Computed values

Calculations on an isolated pair of neutral Lu and Hg atoms (lowest electronic state found, relative to the separate atoms) with scalar-relativistic r2SCAN (remark: not checked against measurements) yield an interaction energy ΔE_int at 0.45 Å of 7533.4 eV, an interaction energy ΔE_int at 0.5 Å of 5302.8 eV, an interaction energy ΔE_int at 0.6 Å of 2688.8 eV, an interaction energy ΔE_int at 0.7 Å of 1474.3 eV, an interaction energy ΔE_int at 0.8 Å of 845.7 eV and an interaction energy ΔE_int at 0.9 Å of 501.4 eV.
Calculations on a pair of neutral Ta and Pb atoms in vacuum (lowest-energy state found, with respect to the isolated atoms) with scalar-relativistic CCSD(T) (remark: not checked against measurements; lacks spin-orbit coupling, which matters here; less sure, as one determinant describes the pair poorly) yield an interaction energy ΔE_int at 1.6 Å of 27.83 eV.